| Formula | Symmetry | Method | Result |
|---|---|---|---|
| U4Re7Si6 | Im-3m | r2SCAN | electronic density of states near the Fermi level (within about 0.4 eV) 0.790 states/eV per atom |
| Ba4RhAu | P4/mmm | r2SCAN | heat of formation -0.39 eV/atom |